Computed values

tetragonal AuTiZr (I4mm), lattice parameters set to ZrTiPd values | DFT (PBEsol) (remark: doubtful: the average over energy may be far from the value at the Fermi level itself, and can even change the other way) | electronic DOS in a window of about ±0.2 eV centered on the Fermi energy 0.684 states/eV per atom
B2 titanium monoaluminide | HSE06 hybrid DFT | electronic DOS in a window of about ±0.2 eV centered on the Fermi energy 0.565 states/eV per atom | avg. Fermi velocity vF 5.123 10⁵ m/s
cubic CuAgSb (F-43m) | LDA+SOC | electronic DOS in a window of about ±0.2 eV centered on the Fermi energy 0.345 states/eV per atom | avg. Fermi velocity vF 9.428 10⁵ m/s
orthorhombic NiCu3La6 (Amm2), +1% [010] uniaxial strain | HSE06 hybrid DFT | electronic DOS in a window of about ±0.2 eV centered on the Fermi energy 0.802 states/eV per atom | E(ε) − E(0) 0.372 meV atom⁻¹ | applied uniaxial stress (σ > 0 for tension) 0.487 GPa
MnP-type tungsten monophosphide | MN15-L | electronic DOS in a window of about ±0.2 eV centered on the Fermi energy 0.351 states/eV per atom
tetragonal Ga2Mg4BaSi (P4/mmm) | SCAN+rVV10 | electronic DOS in a window of about ±0.2 eV centered on the Fermi energy 0.326 states/eV per atom
tetragonal SnGeN2 (I-42d), lattice parameters set to ZnGeN2 values | BEEF-vdW | electronic DOS in a window of about ±0.2 eV centered on the Fermi energy 0.266 states/eV per atom
Ti4IrCu (P4/mmm) | r2SCAN+SOC | electronic DOS in a window of about ±0.2 eV centered on the Fermi energy 0.503 states/eV per atom